formula  symmetry  case  theory  result
Sr₃TiAl₂O₉  P3̄m1, No. 164  -1% equibiaxial strain in (0001)  HSE06 hybrid DFT  density of states within about 0.4 eV of the Fermi energy 0.393 states/eV per atom; strain energy 2.439 meV/atom; average in-plane stress (σxx + σyy)/2 (tensile > 0) -3.637 GPa
NbVNi₂  Imma, No. 74  -  r2SCAN+rVV10  density of states within about 0.4 eV of the Fermi energy 0.781 states/eV per atom; mixing energy relative to NbNi and VNi in the P4/nmm structure 39.05 meV/atom
CoNi₃Si₈  Cmmm, No. 65  -  SOGGA  density of states within about 0.4 eV of the Fermi energy 0.198 states/eV per atom
Nb2TiSnS8  P-1  +1.5% uniaxial strain along [001]  rev-vdW-DF2  density of states within about 0.4 eV of the Fermi energy 0.429 states/eV per atom